Simulation summary

Within harmonic transition-state theory on rev-vdW-DF2, Mo(CH3)Cl4* → MoCl4* + CH3* on Mo(110) (remark: this method missed its lab check on barriers; only an estimate, as no saddle converged; a reactant or product has no intact minimum) is found to have a log10 of the reverse reaction rate per site in s⁻¹ at unit coverages and 300 °C of 0.0.
Within harmonic transition-state theory on RPBE//rev-vdW-DF2, the reaction SiF3CH3* → CH3* + SiF3* on Si-terminated MnP-type RhSi(011) (axes b < a < c) is found to have a log10 of the reverse reaction rate per site in s⁻¹ at unit coverages and 300 °C of -8.0 and a log10 of the reactive sticking coefficient at 300 °C of -21.4.
Ru(CO)5* → Ru(CO)4* + CO* on Ru(0001) was studied in harmonic transition-state theory on optB88-vdW//rev-vdW-DF2 (remark: the same calculation in rev-vdW-DF2 missed its lab check on barriers; it probably has a faster way to split; a reactant or product has no intact minimum), where its log10 of the reverse reaction rate per site in s⁻¹ at unit coverages and 300 °C equals 10.6.
Within harmonic transition-state theory on RPBE//rev-vdW-DF2, Si3H8* dissociation to SiH3SiH2SiH2* and H* on NiSi(010) with mixed Ni/Si termination (indexed with b < a < c) (remark: the barrier may be too low, as DFT didn't follow the whole path) is found to have a log10 of the reverse reaction rate per site in s⁻¹ at unit coverages and 300 °C of 7.7 and a log10 of the reactive sticking coefficient at 300 °C of -3.3.
the reaction COH* → OH* + C* on Si-terminated PtSi(011) (axes b < a < c) was studied in harmonic transition-state theory on RPBE//rev-vdW-DF2, where its log10 of the reverse reaction rate per site in s⁻¹ at unit coverages and 300 °C equals -7.4.
Within harmonic transition-state theory on RPBE//rev-vdW-DF2, B2* → 2 B* on Al/Co-terminated CoAl(110) (remark: the saddle has no imaginary mode on a rigid slab) is found to have a log10 of the reverse reaction rate per site in s⁻¹ at unit coverages and 300 °C of 3.5.
Within harmonic transition-state theory on RPBE//rev-vdW-DF2, the elementary step SiI3CH2CHCH2* + * → SiI2CH2CHCH2* + I* on CoSi2(111) with Si termination is found to have a log10 of the reverse reaction rate per site in s⁻¹ at unit coverages and 300 °C of -3.6 and a log10 of the reactive sticking coefficient at 300 °C of -18.8.
the formation of surface-bound cyclopentadienyl and SiCl from adsorbed cyclo[CH(SiCl)CHCHCHCH] on the Si termination of tetragonal MoSi2(112) was studied in harmonic transition-state theory on r2SCAN+rVV10//rev-vdW-DF2 (remark: the same calculation in rev-vdW-DF2 missed its lab check on barriers; the surface itself rearranges; a lower minimum than the products' lies just after the saddle), where its log10 of the reverse reaction rate per site in s⁻¹ at unit coverages and 300 °C equals 8.0.
the elementary step Al(CH3)3Cl* + * → Al(CH3)3* + Cl* on RuAl(100) with Al termination was studied in harmonic transition-state theory on r2SCAN+rVV10//rev-vdW-DF2 (remark: the same calculation in rev-vdW-DF2 missed its lab check on barriers), where its log10 of the reverse reaction rate per site in s⁻¹ at unit coverages and 300 °C equals 11.0.
Within harmonic transition-state theory on optB88-vdW//rev-vdW-DF2, the reaction Cu(hfac)2* → Cu(hfac)* + hfac* on Al-terminated θ-CuAl2(001) (hfac: hexafluoroacetylacetonate) (remark: the same calculation in rev-vdW-DF2 missed its lab check on barriers; the surface itself rearranges; it probably has a faster way to split) is found to have a log10 of the reverse reaction rate per site in s⁻¹ at unit coverages and 300 °C of -0.9.
the reaction SiI3CH2CHCH2* → CH2CHCH2* + SiI3* on Si-terminated IrSi(011) (axes b < a < c) was studied in harmonic transition-state theory on RPBE//rev-vdW-DF2, where its log10 of the reverse reaction rate per site in s⁻¹ at unit coverages and 300 °C equals -4.8 and its log10 of the reactive sticking coefficient at 300 °C equals -14.4.
Within harmonic transition-state theory on optB88-vdW//rev-vdW-DF2, the reaction Ti(cyclo[CCHCHCHCH])(Cp)* → Ti(Cp)* + cyclo[CCHCHCHCH]* on Si-terminated C54-TiSi2(111) (remark: the same calculation in rev-vdW-DF2 missed its lab check on barriers; the surface itself rearranges) is found to have a log10 of the reverse reaction rate per site in s⁻¹ at unit coverages and 300 °C of 3.9.
Within harmonic transition-state theory on rev-vdW-DF2, the reaction IrCl3* + Zn* → IrCl2* + ZnCl* on Ir(111) (remark: this method missed its lab check on barriers; a bond is so stretched that an adsorbate may be little more than its pieces; the saddle is only one stage's, and another may be higher; DFT didn't follow the whole path) is found to have a log10 of the reverse reaction rate per site in s⁻¹ at unit coverages and 300 °C of 5.9.
TiCl4(ad) + Al(N(CH3)2)2(ad) → TiCl3(ad) + Al(N(CH3)2)2Cl(ad) on Al3Ti(110) (Al-terminated) was studied in harmonic transition-state theory on r2SCAN+rVV10//rev-vdW-DF2 (remark: the same calculation in rev-vdW-DF2 missed its lab check on barriers; may include the slab's own magnetism), where its log10 of the reverse reaction rate per site in s⁻¹ at unit coverages and 300 °C equals 5.2.
Within harmonic transition-state theory on RPBE//rev-vdW-DF2, the AlH3Br + ScBr2 → AlH2Br + ScHBr2 reaction with all species adsorbed on Al/Sc-terminated Al3Sc(111) (remark: further bonds break past the saddle) is found to have a log10 of the reverse reaction rate per site in s⁻¹ at unit coverages and 300 °C of 10.3.
Within harmonic transition-state theory on RPBE//rev-vdW-DF2, dissociation of I from adsorbed SiI3OC(CH3)(CHC(CH3)(O)), leaving SiI2OC(CH3)(CHC(CH3)(O))* with I* also adsorbed, on the Co/Si-terminated (100) facet of CoSi (remark: an adsorbate has partly split) is found to have a log10 of the reverse reaction rate per site in s⁻¹ at unit coverages and 300 °C of -2.8.